Task: estimate the r²SCAN ΔSCF on r²SCAN+rVV10 geometries result for a Sn atom (in C2H6NSn; bonded to N, and to 3 O of the surface) of the adsorbed product of the step O-H* + (O)2Sn(NMe2)2* → (O)3Sn(NMe2)* + HNMe2 (earlier: Sn(NMe2)4 binds at O-H and loses NMe2 as HNMe2, then the grafted group loses NMe2 as HNMe2 to another O-H) on a-SiO$_2$ functionalized with OH at 4.1 groups/nm² (θ = 0.69 nm⁻²) (remark: its lab check passed, but had no case like this; one small patch, and a learned potential made the glass; the surface is metastable, as it has a lower form; its calibration, in a metal, may not carry over; the product may have lower forms).
Answer: core-level Sn 3d5/2 binding energy (from the vacuum level of the adsorbate-free surface, calibrated to one measured line) 493.40 eV